DFT results

Al3CoO6(40-1) (Cm, #8), spin-restricted by r2SCAN (remark: may be polar) => surface energy 1.42 J/m²
Pb3ZrTi2O9 (Pmm2), (010) surface by r2SCAN => surface energy 0.82 J/m²
BrInSn2Te2(10-1) (P21/m, #11) by r2SCAN+rVV10 => surface energy 0.32 J/m²
GeO8Zr3(001) (Fmm2, #42) by r2SCAN => surface energy 1.03 J/m²
CaN2Zn2(01-11) (P-3m1, #164) by r2SCAN => surface energy 0.94 J/m²
Ir5Si4 (P2/m), (210) surface by r2SCAN => surface energy 1.79 J/m²
Ca4Fe14O25 (R32), (01-18) surface by r2SCAN+U (remark: may be polar) => surface energy 1.28 J/m²
SmPtSb (F-43m), (210) surface by r2SCAN => surface energy 1.24 J/m²
Al3O6Ru(001) (C2, #5) by r2SCAN (remark: may be polar) => surface energy 2.22 J/m²
As2Cu3La(01-12) (P-3m1, #164) by r2SCAN => surface energy 0.69 J/m²
Fe4P2Zr(201) (P42/mnm, #136) by r2SCAN => surface energy 1.89 J/m²
BaCdSe2(212) (Pnma, #62) by r2SCAN => surface energy 0.46 J/m²
Mo3N4(12-30) (P63/m, #176) by r2SCAN => surface energy 1.58 J/m²
AlLa2O6Rh(100) (P21/c, #14) by r2SCAN => surface energy 1.62 J/m²
Ir2PdRuTe8(01-1) (P-1, #2) by r2SCAN+rVV10 => surface energy 0.83 J/m²
Cr3Si-type NiV3(211) by r2SCAN => surface energy 2.75 J/m²